With r2SCAN+rVV10 with HSE06 band edges, we obtain for Pnma LaGaO3(110) on C2/c ZnSiO3(100) a ΔE_v (LaGaO3 relative to ZnSiO3) of 0.401 eV and a ΔE_c (LaGaO3 relative to ZnSiO3) of 0.355 eV. Calculations on the cubic CdS(110)/cubic CuI(110) interface with r2SCAN+rVV10 with HSE06 band edges yield a ΔE_v (CdS relative to CuI) of -1.18 eV and a ΔE_c (CdS relative to CuI) of -1.62 eV. With r2SCAN+rVV10 with HSE06 band edges, we obtain for the cubic ZrO2(111)/orthorhombic InI(001) interface a ΔE_v (ZrO2 relative to InI) of -3.06 eV and a ΔE_c (ZrO2 relative to InI) of 0.517 eV. With r2SCAN+rVV10 with HSE06 band edges, we obtain for the cubic SrSe(100)/rhombohedral Sb2Te3(0001) interface a ΔE_v (SrSe relative to Sb2Te3) of -0.321 eV and a ΔE_c (SrSe relative to Sb2Te3) of 2.41 eV.